First-principles data

With r2SCAN meta-GGA, we obtain for ordered Hf₀.₂₅Ti₀.₇₅O₂ in C222 a formation energy per atom of -3.42 eV/atom.

Calculations on GaAl₃As₃Sb in Cm with SevenNet-l3i5 (machine-learned potential) yield a formation energy per atom of -0.38 eV/atom.

With vdW-DF-C09, we obtain for the zinc copper oxide Zn₃CuO₄ in Pm3̄m a formation energy per atom of -1.35 eV/atom.

Calculations on MgCu₂SbS₄ in I4̄2m with PET-OMat-S (machine-learned potential) yield a formation energy per atom of -0.46 eV/atom.

Calculations on Nb2Ti3Ir in R-3m with SevenNet-0 (machine-learned potential) yield a formation energy per atom of -0.30 eV/atom.

With r2SCAN meta-GGA, we obtain for the Y-Ir-In-Ga compound YIrInGa₄ in P4/mmm a formation energy per atom of -0.59 eV/atom.

Calculations on InGaP2 in P3m1 with DFT (PBEsol) yield a formation energy per atom of -0.27 eV/atom.

With SevenNet-l3i5 (machine-learned potential), we obtain for YAg4Ga in F-43m a formation energy per atom of -0.18 eV/atom.

Calculations on the platinum germanide Pt₅Ge in C2/m with DFT (PBEsol) yield a formation energy per atom of -0.15 eV/atom.

With DFT (PBEsol), we obtain for the strontium copper silver telluride Sr₂Cu₃AgTe₄ in C222 a formation energy per atom of -0.61 eV/atom.

Calculations on the lanthanum silver silicide La₂AgSi₃ in P6̄m2 with MS1 yield a formation energy per atom of -0.55 eV/atom.

Calculations on the tungsten molybdenum nitride WMoN in C2/m with SevenNet-0 (machine-learned potential) yield a formation energy per atom of -0.23 eV/atom.

With N12, we obtain for the Sc-Au-Cu compound ScAuCu in Cmcm a formation energy per atom of -0.43 eV/atom.

Calculations on LaLuIr4B4N2 in Cmmm with r2SCAN+rVV10 (remark: doubtful: it includes the strain energy of another functional's geometry) yield a formation energy per atom of -1.03 eV/atom.

Calculations on ordered TiIn₀.₂Al₀.₈ in P4/mmm with vdW-DF3-opt2 yield a formation energy per atom of -0.37 eV/atom.

Calculations on Sc3ZnAl3Ge2 in P-62m with HSE06 hybrid DFT (remark: doubtful: it includes the strain energy of another functional's geometry) yield a formation energy per atom of -0.61 eV/atom.

Calculations on the scandium molybdenum boride ScMoB₂ in Amm2 with DFT (PBEsol) yield a formation energy per atom of -0.64 eV/atom.

Calculations on the Ag-Sn compound Ag₂Sn in C2/c with DFT (PBEsol) yield a formation energy per atom of -0.01 eV/atom.

Calculations on the nickel germanide Ni₅Ge in C2/m with DFT (PBEsol) yield a formation energy per atom of -0.19 eV/atom.

With rVV10, we obtain for the lutetium silver sulfide LuAgS₂ in C2 (remark: doubtful: it includes the strain energy of another functional's geometry) a formation energy per atom of -1.39 eV/atom.

Calculations on the cesium potassium mercury fluoride CsKHgF₆ in P3m1 with r2SCAN meta-GGA yield a formation energy per atom of -1.94 eV/atom.

With r2SCAN meta-GGA, we obtain for ZrZnAl2 in P4/mmm a formation energy per atom of -0.52 eV/atom.

Calculations on NbTiWSi6 in P2 with HSE06 hybrid DFT (remark: doubtful: it includes the strain energy of another functional's geometry) yield a formation energy per atom of -0.52 eV/atom.

With DFT (PBEsol), we obtain for Al2In2SnO8 in C2/m a formation energy per atom of -2.18 eV/atom.